First-principles data

At the r2SCAN on HSE06 geometries level, B on Si's site next to Sc on Si's site in 4H-SiC (P63mc) (4H polytype, charge -1, spin 1/2, on the hexagonal site of Si and the quasi-cubic site of Si, about Cs symmetry, nucleus: Sc with 5 C at 2.09 to 2.81 Å, part of the defect, 2.15 Å from the atom with the most spin) (remark: transition-metal guests' couplings missed their lab check) shows an a_iso(⁴⁵Sc) of 113 MHz and an axial ⁴⁵Sc HFC parameter b (A_∥ = A_iso + 2b) of 31.3 MHz.